We ran HISS on HfCo₄Ge₆ (space group I4̄2m, #121) and found that its density of states within about 0.4 eV of the Fermi level is 0.343 states/eV per atom.
We ran DFT-r2SCAN on Mo₉Pt₂Ag (space group P2/m, #10) and found that its density of states within about 0.4 eV of the Fermi level is 0.745 states/eV per atom.
When Cl_C (site 1 of 2) in Zr₄NiC₃ (space group P6₃/mmc, #194) (1 in 18) is calculated with r2SCAN+rVV10, the density of states within about 0.4 eV of the Fermi level is 0.338 states/eV per atom.
We ran r2SCAN+SOC on In substituting for Ge in Hf3Ge2 (space group P4/mbm) (1 in 12) and found that its density of states within about 0.4 eV of the Fermi level is 0.629 states/eV per atom.
We ran revTPSS on In5Ga3Te8 (space group I4/mmm) and found that its density of states within about 0.4 eV of the Fermi level is 0.409 states/eV per atom.
When RuNi4Si10 (space group C2/m) is calculated with DFT-HSE06, the density of states within about 0.4 eV of the Fermi level is 0.190 states/eV per atom.
We ran HSE06+D3(BJ) on P_Sn in BiGaSnTe (space group R3m, #160) (1 in 7) and found that its density of states within about 0.4 eV of the Fermi level is 0.135 states/eV per atom.
When Zr substituting for Ti in TiNi2Cu (space group Pmmn) (1 in 8) is calculated with DFT-HSE06, the density of states within about 0.4 eV of the Fermi level is 0.375 states/eV per atom.
We ran AM05 on Ag_Mg in Mg₂YPt₉ (space group P4/mmm, #123) (1 in 4) and found that its density of states within about 0.4 eV of the Fermi level is 0.818 states/eV per atom.
When a neutral Nb vacancy in HfNbSeTe3 (space group Pm) (24-atom cell) is calculated with TASK, the density of states within about 0.4 eV of the Fermi level is 0.377 states/eV per atom.
We ran optB88-vdW on Ge substituting for C (site 3 of 8) in WSiC2 (space group R3m) (12.5% Ge) and found that its density of states within about 0.4 eV of the Fermi level is 0.448 states/eV per atom.
We ran DFT-r2SCAN on V_O× (next to 1 Co, 2 Cr and 1 Fe) in CoCrFeO₄ (space group Imma, #74) (28-atom cell) (remark: not the ground state) and found that its density of states within about 0.4 eV of the Fermi level is 0.226 states/eV per atom, its spin polarisation near the Fermi level is -39.05 %, its net spin moment of the cell is 43.95 μB and its largest spin moment on one atom is 3.869 μB.
We ran r2SCAN+rVV10 on a neutral vanadium-on-zirconium antisite defect in HfZrV₄ (space group F4̄3m, #216) (24-atom cell) and found that its density of states within about 0.4 eV of the Fermi level is 1.894 states/eV per atom.
We ran DFT-HSE06 on WMoNi₂ (space group P4/mmm, #123) and found that its density of states within about 0.4 eV of the Fermi level is 0.653 states/eV per atom.
When Nb_In in Bi2Te3-type In₂Te₃ (1 in 14) is calculated with DFT-r2SCAN, the density of states within about 0.4 eV of the Fermi level is 0.238 states/eV per atom.
We ran DFT-PBEsol on PdAu17In9 (space group I4mm) and found that its density of states within about 0.4 eV of the Fermi level is 0.329 states/eV per atom.
We ran PBEsol+U on a neutral O interstitial in Cr (space group Im-3m) (32-atom cell) and found that its density of states within about 0.4 eV of the Fermi level is 0.711 states/eV per atom.
When Sr₅Ga₂Sn (space group Fmmm, #69) is calculated with r2SCAN+SOC, the density of states within about 0.4 eV of the Fermi level is 0.748 states/eV per atom.
When Al_Mg in MgRh₄Zn₂In (space group P4/mmm, #123) (1 in 4) is calculated with DFT-PBEsol, the density of states within about 0.4 eV of the Fermi level is 0.513 states/eV per atom.
We ran DFT (LDA) on Sn₄S₄TeSe₃ (space group Pm, #6) and found that its density of states within about 0.4 eV of the Fermi level is 0.120 states/eV per atom.
When Sn_Si× (site 7 of 7) in Sn₈Si₇C (space group P1, #1) (32-atom cell) is calculated with DFT-r2SCAN, the density of states within about 0.4 eV of the Fermi level is 0.131 states/eV per atom.
We ran DFT-PBEsol on Cu_Pd in SmPdP (space group P6₃/mmc, #194) (1 in 8) and found that its density of states within about 0.4 eV of the Fermi level is 2.502 states/eV per atom, its spin polarisation near the Fermi level is 90.34 %, its net spin moment of the cell is 43.82 μB and its largest spin moment on one atom is 5.476 μB.
We ran DFT-PBEsol on La_K× in KLaFe₂O₆ (space group P4/mmm, #123) (40-atom cell) and found that its density of states within about 0.4 eV of the Fermi level is 0.317 states/eV per atom, its spin polarisation near the Fermi level is -42.66 % and its largest spin moment on one atom is 2.606 μB.
When V_Mn× (site 2 of 4) in Nb₃Mn₈Ir (space group P3m1, #156) (36-atom cell) is calculated with DFT-r2SCAN (remark: doubtful), the density of states within about 0.4 eV of the Fermi level is 0.927 states/eV per atom, the spin polarisation near the Fermi level is 13.19 %, the net spin moment of the cell is 28.05 μB and the largest spin moment on one atom is 2.840 μB.